First-principles data

| crystal | space group | theory | remark | mean atomic volume [A^3/atom] |
|---|---|---|---|---|
| GaAlZn₃CdAg₂S₈ | P1 | SevenNet-l3i5 (machine-learned potential) | - | 21.8 |
| MnReIr₁₀ intermetallic | C2/m | PBEsol | doubtful: it relaxed to a cell whose proportions differ from the given one's by over 8% | 13.9 |
| YCO | C2/m | AM05 | - | 13.9 |
| Ca2Ag8ZnHg | P-6m2 | PBEsol | - | 20.2 |
| SbN₂SeS | C2/m | LDA | - | 22.4 |
| LaAg4 | I4/mmm | r²SCAN | - | 21.9 |
| MnFe₃Al₆ intermetallic | Amm2 | PBEsol | - | 12.3 |
| Ag₉Pt intermetallic | P4/mmm | PBEsol | - | 16.4 |